Simulation summary

Q: What does HSE06 without dispersion (on r2SCAN+rVV10's structures) give for B3AsSe2 (R3m) (scheme: MBD, parts: layers)?
A: The HSE06 exfoliation energy without dispersion correction is 0.1 meV Å⁻².